Calculated properties

r²SCAN+U run on FeTi4Ge3O16 (Pmmm, No. 47) finished: largest atomic moment = 3.57 μB, magnetisation = 0.20 T, size of the spin polarisation at Fermi level = 69 %, lead of parallel spins over the best other order = 15 meV per magnetic atom
r2SCAN meta-GGA run on NaLa10Ni2Ru8Si8O (Amm2) (remark: the magnetic order is undecided) finished: largest atomic moment = 0.10 μB, magnetisation = 0.02 T, size of the spin polarisation at Fermi level = 2 %
r²SCAN+rVV10 run on VTe2 (vanadium(IV) telluride) (C2/m, No. 12) (remark: the magnetic order is undecided) finished: largest atomic moment = 1.55 μB, magnetisation = 0.20 T, size of the spin polarisation at Fermi level = 57 %, lead of parallel spins over the best other order = 2 meV per magnetic atom
r2SCAN meta-GGA run on Co2Pt9 (P-3m1) finished: largest atomic moment = 2.22 μB, magnetisation = 0.00 T, size of the spin polarisation at Fermi level = 0.00 %, lead of parallel spins over the best other order = -8 meV per magnetic atom
r²SCAN+U run on Ni(VO)2(PO4)2 (P21/c) finished: largest atomic moment = 1.70 μB, magnetisation = 0.00 T, lead of parallel spins over the best other order = -2 meV per magnetic atom
r²SCAN+U run on AuTa16Mo7O48 (P-1, No. 2) (remark: the magnetic order is undecided) finished: largest atomic moment = 1.87 μB, magnetisation = 0.01 T, lead of parallel spins over the best other order = -6 meV per magnetic atom
r²SCAN+rVV10 run on Cd2Al4Cr6Te15 (P31m, No. 157) (remark: the magnetic order is undecided) finished: largest atomic moment = 3.60 μB, magnetisation = 0.33 T, size of the spin polarisation at Fermi level = 100 %, lead of parallel spins over the best other order = 0.0 meV per magnetic atom
PBE0 run on Na8GdGa5Ge6O24(BH4)2 (P-4, No. 81) (remark: the magnetic order is undecided) finished: largest atomic moment = 6.81 μB, magnetisation = 0.10 T
r²SCAN+rVV10 run on Zr5Ag2Sb (I4/mcm) finished: largest atomic moment = 0.52 μB, magnetisation = 0.00 T, size of the spin polarisation at Fermi level = 0.00 %
HSE06 hybrid DFT run on CuZnGeO4 (P4122) finished: largest atomic moment = 0.76 μB, magnetisation = 0.00 T, lead of parallel spins over the best other order = -7 meV per magnetic atom
r²SCAN+rVV10 run on Mg2CoN2 (Cmme) finished: largest atomic moment = 2.02 μB, magnetisation = 0.00 T, lead of parallel spins over the best other order = -109 meV per magnetic atom
r²SCAN+U run on LiCrGeO4 (P4122, No. 91) finished: largest atomic moment = 2.39 μB, magnetisation = 0.00 T, lead of parallel spins over the best other order = -22 meV per magnetic atom